First-principles data

Task: estimate the rVV10 result for C2H6Hg [P21/c] (+1.12% shear strain between [001] and [010]).
Answer: energy relative to the unstrained structure 0.031 meV/atom and shearing stress (τ) 0.080 GPa

Task: estimate the PET-OMat-S (machine-learned potential) result for AlB2-type plutonium diboride (+3% uniaxial strain along [0001]) (remark: not the ground state).
Answer: energy relative to the unstrained structure 5.934 meV/atom and applied uniaxial stress (σ > 0 for tension) 5.785 GPa

Task: estimate the PET-OMat-S (machine-learned potential) result for ordered Ga0.5Al0.5Bi [No. 25] (+1.5% biaxial strain in the (001) plane).
Answer: energy relative to the unstrained structure 2.576 meV/atom and average in-plane stress (σxx + σyy)/2 (tensile > 0) 0.820 GPa

Task: estimate the SevenNet-0 (machine-learned potential) result for NiCoCeAs2 [No. 129] (-2.4% uniaxial strain along [110]).
Answer: energy relative to the unstrained structure 2.177 meV/atom and applied uniaxial stress (σ > 0 for tension) -1.753 GPa

Q: What does PBEsol give for HfZr2TiO8 [C222] (+3% biaxial strain in the (010) plane, other dimensions held)?
A: The energy relative to the unstrained structure is 30.81 meV/atom and the average in-plane stress (σxx + σyy)/2 (tensile > 0) is 11.78 GPa.

Task: estimate the r2SCAN result for Ga2NiHf6 [No. 189] (-1.5% uniaxial strain along [0001]) (remark: doubtful).
Answer: energy relative to the unstrained structure 2.516 meV/atom

Q: What does PBEsol give for P2-sodium cobalt oxide [No. 194] (+4.5% shear strain between [1-100] and [0001])?
A: The energy relative to the unstrained structure is 3.554 meV/atom and the shearing stress (τ) is 2.662 GPa.

Task: estimate the PET-OMAD-S+D3(BJ) (machine-learned potential) result for InAlPAs [P3m1] (-1.5% uniaxial strain along [1-100]).
Answer: energy relative to the unstrained structure 1.307 meV/atom and applied uniaxial stress (σ > 0 for tension) -1.188 GPa

Task: estimate the MS2 result for CsCl-type AlIr (+1.5% uniaxial strain along [001]).
Answer: energy relative to the unstrained structure 2.183 meV/atom and applied uniaxial stress (σ > 0 for tension) 2.030 GPa

Q: What does PBEsol give for Ta2Na2Se3S [No. 156] (-1% biaxial strain in the (0001) plane)?
A: The energy relative to the unstrained structure is 2.293 meV/atom and the average in-plane stress (σxx + σyy)/2 (tensile > 0) is -1.797 GPa.

Q: What does GFN1-xTB (tight binding) give for SnSi4 [I-4m2] (+2% biaxial strain in the (001) plane, other dimensions held)?
A: The energy relative to the unstrained structure is 9.716 meV/atom and the average in-plane stress (σxx + σyy)/2 (tensile > 0) is 3.117 GPa.

Task: estimate the PBEsol result for Ruddlesden-Popper Ba2ZrO4 [I4/mmm] (+1.5% shear strain between [001] and [100]).
Answer: energy relative to the unstrained structure 0.524 meV/atom and shearing stress (τ) 0.671 GPa